Calculated properties

We ran r²SCAN on KNa2BO3 (Pmmn) and found that its rms displacement along one axis at 0 K (K) is 0.063 Å, its rms displacement along one axis at 0 K (Na) is 0.062 Å, its rms displacement along one axis at 0 K (B) is 0.056 Å and its rms displacement along one axis at 0 K (O) is 0.066 Å.
When 6H-Ba3HoRu2O9 is calculated with r²SCAN, the rms displacement along one axis at 0 K (Ba) is 0.038 Å, the rms displacement along one axis at 0 K (Ho) is 0.028 Å, the rms displacement along one axis at 0 K (Ru) is 0.030 Å and the rms displacement along one axis at 0 K (O) is 0.061 Å.
We ran r2SCAN+rVV10 on TbAgTe2 (P-421m, no. 113) and found that its rms displacement along one axis at 0 K (Ag) is 0.053 Å, its rms displacement along one axis at 0 K (Tb) is 0.038 Å and its rms displacement along one axis at 0 K (Te) is 0.040 Å.
When BP3N6 (P21/c) is calculated with r²SCAN, the rms displacement along one axis at 0 K (B) is 0.048 Å, the rms displacement along one axis at 0 K (P) is 0.036 Å and the rms displacement along one axis at 0 K (N) is 0.049 Å.
When Bi2Sb2Te3Se3 (R3m) is calculated with r2SCAN+rVV10, the rms displacement along one axis at 0 K (Bi) is 0.038 Å, the rms displacement along one axis at 0 K (Sb) is 0.044 Å, the rms displacement along one axis at 0 K (Te) is 0.041 Å and the rms displacement along one axis at 0 K (Se) is 0.046 Å.
We ran r²SCAN on rock-salt MgSe (Fm-3m) and found that its rms displacement along one axis at 0 K (Mg) is 0.062 Å and its rms displacement along one axis at 0 K (Se) is 0.042 Å.
When rhodium sulfate (Rh2(SO4)3) (R-3, no. 148) is calculated with r²SCAN, the rms displacement along one axis at 0 K (Rh) is 0.032 Å, the rms displacement along one axis at 0 K (S) is 0.039 Å and the rms displacement along one axis at 0 K (O) is 0.060 Å.
We ran r2SCAN+U on Mg2VF6 (P42/mnm) and found that its rms displacement along one axis at 0 K (Mg) is 0.050 Å, its rms displacement along one axis at 0 K (V) is 0.040 Å and its rms displacement along one axis at 0 K (F) is 0.060 Å.
When Y3Ga3Cr2O12 (Ia-3d, no. 230) is calculated with r2SCAN+U, the rms displacement along one axis at 0 K (Y) is 0.035 Å, the rms displacement along one axis at 0 K (Ga) is 0.035 Å, the rms displacement along one axis at 0 K (Cr) is 0.035 Å and the rms displacement along one axis at 0 K (O) is 0.052 Å.
When CaFe4O6 (Cmcm) is calculated with r2SCAN+U, the rms displacement along one axis at 0 K (Ca) is 0.047 Å, the rms displacement along one axis at 0 K (Fe) is 0.041 Å and the rms displacement along one axis at 0 K (O) is 0.056 Å.
When Ti2Ru3Sb2 (R3m, no. 160) is calculated with r²SCAN, the rms displacement along one axis at 0 K (Ti) is 0.041 Å, the rms displacement along one axis at 0 K (Ru) is 0.032 Å and the rms displacement along one axis at 0 K (Sb) is 0.031 Å.
We ran r²SCAN on MgZnO2 (R-3m, no. 166) and found that its rms displacement along one axis at 0 K (Mg) is 0.048 Å, its rms displacement along one axis at 0 K (Zn) is 0.040 Å and its rms displacement along one axis at 0 K (O) is 0.053 Å.
We ran r2SCAN+rVV10 on BaP (P-62m, no. 189) and found that its rms displacement along one axis at 0 K (Ba) is 0.041 Å and its rms displacement along one axis at 0 K (P) is 0.058 Å.
We ran r²SCAN on primitive tetragonal DyRh4B4 and found that its rms displacement along one axis at 0 K (Dy) is 0.034 Å, its rms displacement along one axis at 0 K (Rh) is 0.034 Å and its rms displacement along one axis at 0 K (B) is 0.063 Å.
When GaAlSb2 (I-42d, no. 122) is calculated with r2SCAN+rVV10, the rms displacement along one axis at 0 K (Ga) is 0.045 Å, the rms displacement along one axis at 0 K (Al) is 0.054 Å and the rms displacement along one axis at 0 K (Sb) is 0.039 Å.
We ran r²SCAN on Rb2(H3PO4)(SeO4) (Pc, no. 7) and found that its rms displacement along one axis at 0 K (Rb) is 0.055 Å, its rms displacement along one axis at 0 K (H) is 0.127 Å, its rms displacement along one axis at 0 K (P) is 0.053 Å, its rms displacement along one axis at 0 K (Se) is 0.045 Å and its rms displacement along one axis at 0 K (O) is 0.073 Å.
We ran r2SCAN+U on Cu2CoCrO4 (P-3m1) and found that its rms displacement along one axis at 0 K (Cu) is 0.046 Å, its rms displacement along one axis at 0 K (Co) is 0.032 Å, its rms displacement along one axis at 0 K (Cr) is 0.035 Å and its rms displacement along one axis at 0 K (O) is 0.048 Å.
When magnesium orthovanadate (Mg3V2O8) (R-3m, no. 166) is calculated with r²SCAN, the rms displacement along one axis at 0 K (Mg) is 0.052 Å, the rms displacement along one axis at 0 K (V) is 0.037 Å and the rms displacement along one axis at 0 K (O) is 0.055 Å.
When silver carbonate (Ag2CO3) (P21/m, no. 11) is calculated with r²SCAN, the rms displacement along one axis at 0 K (Ag) is 0.049 Å, the rms displacement along one axis at 0 K (C) is 0.055 Å and the rms displacement along one axis at 0 K (O) is 0.067 Å.
We ran r2SCAN+rVV10 on Mg4Se3S (Pmn21, no. 31) and found that its rms displacement along one axis at 0 K (Mg) is 0.061 Å, its rms displacement along one axis at 0 K (Se) is 0.047 Å and its rms displacement along one axis at 0 K (S) is 0.055 Å.
We ran r2SCAN+rVV10 on tsumoite (bismuth monotelluride) and found that its rms displacement along one axis at 0 K (Bi) is 0.039 Å and its rms displacement along one axis at 0 K (Te) is 0.041 Å.
We ran r²SCAN on LiNdGeO4 (Pbcn, no. 60) and found that its rms displacement along one axis at 0 K (Li) is 0.082 Å, its rms displacement along one axis at 0 K (Nd) is 0.031 Å, its rms displacement along one axis at 0 K (Ge) is 0.034 Å and its rms displacement along one axis at 0 K (O) is 0.056 Å.
When lithium hexafluorotantalate (LiTaF6) (R-3, no. 148) is calculated with r²SCAN, the rms displacement along one axis at 0 K (Li) is 0.090 Å, the rms displacement along one axis at 0 K (Ta) is 0.035 Å and the rms displacement along one axis at 0 K (F) is 0.070 Å.
We ran r²SCAN on Fr4RbHg3F12 (Im-3m, no. 229) and found that its rms displacement along one axis at 0 K (Fr) is 0.045 Å, its rms displacement along one axis at 0 K (Rb) is 0.045 Å, its rms displacement along one axis at 0 K (Hg) is 0.035 Å and its rms displacement along one axis at 0 K (F) is 0.086 Å.
We ran r²SCAN on B2 YIr and found that its rms displacement along one axis at 0 K (Y) is 0.036 Å and its rms displacement along one axis at 0 K (Ir) is 0.031 Å.
When LiGaGeO4 (R-3) is calculated with r²SCAN, the rms displacement along one axis at 0 K (Li) is 0.079 Å, the rms displacement along one axis at 0 K (Ga) is 0.039 Å, the rms displacement along one axis at 0 K (Ge) is 0.036 Å and the rms displacement along one axis at 0 K (O) is 0.059 Å.
We ran r2SCAN+rVV10 on Cu2MgGeTe4 (I-42m, no. 121) and found that its rms displacement along one axis at 0 K (Cu) is 0.053 Å, its rms displacement along one axis at 0 K (Mg) is 0.063 Å, its rms displacement along one axis at 0 K (Ge) is 0.043 Å and its rms displacement along one axis at 0 K (Te) is 0.041 Å.
We ran r²SCAN on La2MoO6 (P21/c, no. 14) and found that its rms displacement along one axis at 0 K (La) is 0.037 Å, its rms displacement along one axis at 0 K (Mo) is 0.035 Å and its rms displacement along one axis at 0 K (O) is 0.060 Å.
We ran r²SCAN on InGa3O6 (Cm, no. 8) and found that its rms displacement along one axis at 0 K (In) is 0.033 Å, its rms displacement along one axis at 0 K (Ga) is 0.039 Å and its rms displacement along one axis at 0 K (O) is 0.055 Å.
When BaPtIrO6 (P312, no. 149) is calculated with r²SCAN, the rms displacement along one axis at 0 K (Ba) is 0.039 Å, the rms displacement along one axis at 0 K (Pt) is 0.028 Å, the rms displacement along one axis at 0 K (Ir) is 0.028 Å and the rms displacement along one axis at 0 K (O) is 0.057 Å.
When lithium thioantimonite (Li3SbS3) (Pna21, no. 33) is calculated with r²SCAN, the rms displacement along one axis at 0 K (Li) is 0.101 Å, the rms displacement along one axis at 0 K (Sb) is 0.042 Å and the rms displacement along one axis at 0 K (S) is 0.058 Å.
We ran r²SCAN on Nb4O5 (P42/nmc, no. 137) and found that its rms displacement along one axis at 0 K (Nb) is 0.030 Å and its rms displacement along one axis at 0 K (O) is 0.051 Å.